DFT results

crystal & symmetry & method & remark & E$_{f}$ [eV atom⁻¹] \\
\hline
ordered ScAs$_{0.5}$Sb$_{0.5}$ & P4/mmm & hybrid DFT (HSE06) & doubtful: it includes the strain energy of another functional's geometry & -1.31 \\